DFT results

LaRh5Si2 [Immm] was studied in GGA-PBEsol, where its net magnetic moment equals 0.00 μB per atom.

Within r2SCAN+rVV10, rhombohedral Ba2BiCl (barium bismuth chloride) [R-3m, #166] is found to have a net magnetic moment of 0.00 μB per atom.

vacancy-ordered double perovskite Cs2ZrBr6 was studied in r2SCAN+rVV10, where its net magnetic moment equals 0.00 μB per atom.

Sr2PI [R-3m] was studied in r2SCAN+rVV10, where its net magnetic moment equals 0.00 μB per atom.

orthorhombic Ag2GeS3 [Cmc2_1, #36] was studied in r²SCAN, where its net magnetic moment equals 0.00 μB per atom.

tetragonal BaAg2Ge2 (barium silver germanide) [I4/mmm, #139] was studied in r²SCAN, where its net magnetic moment equals 0.00 μB per atom.

rhombohedral Ba2BiI (barium bismuth iodide) [R-3m, #166] was studied in r2SCAN+rVV10, where its net magnetic moment equals 0.00 μB per atom.

chalcopyrite AgGaSe2 [I-42d] was studied in r²SCAN, where its net magnetic moment equals 0.00 μB per atom.